Calculations on substitutional Mn on the Zr site in baddeleyite (ZrO2) (charge 0, spin 3/2, about C1 symmetry, nucleus: Mn with 6 O at 1.84 to 2.16 Å, part of the defect and with the most spin) with DD-PBE0 on HSE06 geometries (remark: transition-metal guests' couplings missed their lab check; the orbital term is left out, and may be large) yield an isotropic part of the manganese-55 hyperfine interaction of -125 MHz and an axial hyperfine constant b(⁵⁵Mn) (A∥ = A_iso + 2b) of 4.92 MHz. With HSE06 hybrid DFT, we obtain for substitutional Mn on the Hf site in zircon-type HfSiO4 (charge +2, spin 5/2, about Cs symmetry, nucleus: Mn with 6 O at 1.85 to 2.07 Å, part of the defect and with the most spin) (remark: transition-metal guests' couplings missed their lab check; the orbital term is left out, and may be large) an isotropic part of the manganese-55 hyperfine interaction of -85.1 MHz and an axial hyperfine constant b(⁵⁵Mn) (A∥ = A_iso + 2b) of 1.75 MHz.